Simulation summary

Q: What does PET-MAD-S 1.6 (machine-learned potential) give for Zn$_{3}$BeSeTe$_{3}$ (space group Amm2, no. 38)?
A: The atomic volume is 25.5 A^3/atom.

Task: estimate the TM result for HgAgNaGeSSe$_{3}$ (space group P1, no. 1).
Answer: conduction-band effective mass 0.13 m_0

Q: What does HSE06 give for AgCaScF6 (space group P3) (remark: doubtful)?
A: The orientationally averaged effective hole mass (harmonic average) is 8.206 m_0.

Q: What does r2SCAN+D3(BJ)-ATM give for Ba3SrC8 (space group C2) (remark: doubtful)?
A: The orientationally averaged effective hole mass (harmonic average) is 4.452 m_0.

Task: estimate the SCAN+rVV10 result for Si2SeS3 (space group P21).
Answer: ΔH$_{f}$ -0.73 eV atom⁻¹

Task: estimate the HSE06 result for SnCd$_{4}$Se$_{2}$Te$_{3}$ (space group R3m, no. 160).
Answer: ΔH$_{f}$ -0.44 eV atom⁻¹

Task: estimate the LDA result for HfNbCAl (space group P6$_{3}$mc, no. 186).
Answer: ΔH$_{f}$ -0.68 eV atom⁻¹

Task: estimate the HSE06 result for SrCa2In2As4 (space group C2/m).
Answer: atomic volume 29.3 A^3/atom